Simulation summary

formula	space group	case	theory	net magnetic moment of the vacancy supercell relative to the pristine supercell [μB]
Hf3NiPdPtAlSnSb	Cm	neutral Ni vacancy	DFT-r2SCAN	0.00
Na6BiTaO8	P2	V_O⁰ center	DFT-HSE06	0.00
InV2O5	Cmcm	neutral O vacancy	DFT-r2SCAN	0.00
V2Mo3O12	P21/c	neutral Mo vacancy	r2SCAN+rVV10	6.09
Ag2MgSn3Se4S4	C2/m	neutral Ag vacancy	DFT-r2SCAN	1
Si33C31	P-43m	V_Si⁰ center	DFT-r2SCAN	1.62
ZnMn12Al7Si11O44(AsO4)	P1	V_O⁰ center	r2SCAN+U	0.00
Li2MgAl2S5	P21	V_Mg⁰ center	DFT-r2SCAN	2
Li2Al2VO5	P2/c	Vac_V⁰ center	r2SCAN+U	1
ZnGaAlO4	Imma	V_O⁰ center	DFT-r2SCAN	0.00
LiLa2SbO6	P21/c	neutral O vacancy	DFT-r2SCAN	0.00
zircon-type ScAsO4	I41/amd	neutral O vacancy	DFT-r2SCAN	0.00